DFT results

formula	case	method	length of the new Si-H bond in the product (shorter of two) [Å]	length of the new Si-H bond in the product (longer of two) [Å]
(110)-oriented silicon in which every top surface atom carries one H atom	etch step (*Si)(*SiH)2SiH + H2(g) → (*Si)(*SiH)SiH2 + *SiH2 (H2 breaking the Si-Si chain bond), in-plane cell area of 1.25 nm²	r2SCAN+rVV10	1.48	1.48